PBEsol gives NbPt4 [I4/m] (remark: without LO-TO splitting) a top zone-centre optical mode of 180 cm-1.
mBEEF predicts that MgGa2GeN4 [Pm] has an electron effective mass m* of 0.20 m₀.